First-principles data

Task: estimate the PBEsol on r2SCAN geometries result for one impact of a neutral 8 eV He atom on bare W(100) slab (incident along the normal, on a line that passes 0.19 Å from W 1.5 Å below the top and 0.21 Å from W 4.7 Å below the top, slab at 0 K, at the moment of the greatest force on the projectile) (remark: not checked against measurements; one trajectory, not a mean).
Answer: potential energy referenced to the undisturbed surface and a distant projectile 6.92 eV

Q: What does r²SCAN give for one impact of a neutral 6.8 eV Xe atom on bare Pt(111) slab (at peak projectile force in an impact at 45° to the surface normal on a slab at 0 K, incoming line at perpendicular distances of 1.34 and 1.03 Å from two uppermost Pt atoms) (remark: not checked against measurements; one trajectory, not a mean)?
A: The potential energy referenced to the undisturbed surface and a distant projectile is 2.97 eV.

Task: estimate the r2SCAN+rVV10 on r2SCAN geometries result for one impact of a neutral 14 eV Ar atom on graphite (0001) (at peak projectile force in an impact at 60° to the surface normal on a slab at 0 K, incoming line at perpendicular distances of 1.79 and 1.37 Å from two uppermost C atoms) (remark: not checked against measurements; one trajectory, not a mean).
Answer: potential energy referenced to the undisturbed surface and a distant projectile 2.52 eV

Task: estimate the r²SCAN result for one impact of a neutral 25 eV Ar atom on Si(100)-(2×1), with one H on each dimer atom (incident along the normal, on a line that passes 1.92 Å from Si 1.2 Å below the top and 0.14 Å from Si 2.5 Å below the top, slab at 0 K, at the moment of the greatest force on the projectile) (remark: not checked against measurements; one trajectory, not a mean).
Answer: potential energy referenced to the undisturbed surface and a distant projectile 13.77 eV